Formula & Space group & System & Theory & Result \\
\hline
Li$_2$SiO$_3$ & Cmc2$_1$ & silicon-site aluminum, 1/6 substitution & HSE & calculated maximum gap around the Fermi energy 5.509 eV; calculated energy separation between the highest filled and lowest empty states 1.536 eV; net spin magnetization integrated over the cell 1 Bohr magnetons; highest spin magnetic moment among all atomic sites 0.402 Bohr magnetons \\
Zn$_5$Hg$_2$Se$_2$Te$_5$ & P1 & - & HSE & calculated maximum gap around the Fermi energy 1.140 eV; calculated energy separation between the highest filled and lowest empty states 1.140 eV \\
Al$_3$Ga$_4$N$_5$P$_2$ & Cm & neutral vacant nitrogen site (site 5 of 5), 28-atom supercell & r²SCAN+D4 & calculated maximum gap around the Fermi energy 0.286 eV; calculated energy separation between the highest filled and lowest empty states 0.000 eV \\
Zn$_3$Cs$_2$S$_4$ & Ibam & - & LDA & calculated maximum gap around the Fermi energy 2.531 eV; calculated energy separation between the highest filled and lowest empty states 2.531 eV \\
AlGaSeS & P$\bar{3}$m1 & neutral gallium antisite on the aluminum site, 32-atom supercell & LDA & calculated maximum gap around the Fermi energy 1.087 eV; calculated energy separation between the highest filled and lowest empty states 1.087 eV \\
Cd$_3$Mg$_2$STe$_4$ & Cm & magnesium-site beryllium, 1/6 substitution & DD-PBE0 & calculated maximum gap around the Fermi energy 1.722 eV; calculated energy separation between the highest filled and lowest empty states 1.722 eV \\
Y$_2$MgTe$_4$ & I4$_1$/amd & tellurium-site phosphorus, 1/16 substitution & vdW-DF-C09 & calculated maximum gap around the Fermi energy 0.519 eV; calculated energy separation between the highest filled and lowest empty states 0.000 eV \\
Sr$_2$TeBr$_2$ & R$\bar{3}$m & - & r²SCAN+D4 & calculated maximum gap around the Fermi energy 3.271 eV; calculated energy separation between the highest filled and lowest empty states 3.271 eV \\